Ba_Ga in beta-gallium oxide (q = -1 defects at 1x10^20 cm^-3 on fourfold (tetrahedral) Ga sites, ignoring scattering from mobile carriers) was studied in PBEsol (partly with r2SCAN force constants) + T-matrix and Boltzmann transport (remark: the same calculation in r2SCAN missed its lab check on dopants that give free carriers; the defect's scattering is probably a little low), where its mean phonon-defect scattering rate from the force-constant change alone (1.5 THz) equals 39 ns⁻¹, its mean phonon-defect scattering rate from the force-constant change alone (2 THz) equals 230 ns⁻¹, its mean phonon-defect scattering rate from the force-constant change alone (3 THz) equals 140 ns⁻¹, its mean phonon-defect scattering rate from the force-constant change alone (4 THz) equals 130 ns⁻¹ and its mean phonon-defect scattering rate from the force-constant change alone (6 THz) equals 120 ns⁻¹.